{"compound": "MoSSe (S-Mo-Se upward) atop MoSSe (Se-Mo-S upward), AbA AbA stacked", "system": "out-of-plane pressure of 1 GPa, stacking labeled bottom to top, anions in uppercase", "method": "HSE06-D3(BJ) on r2SCAN+rVV10 geometries", "remark": "not checked against measurements; sensitive to the layer spacing, which this method didn't relax", "energy (enthalpy) relative to AbA BcB stacking [meV per unit cell]": 161.89}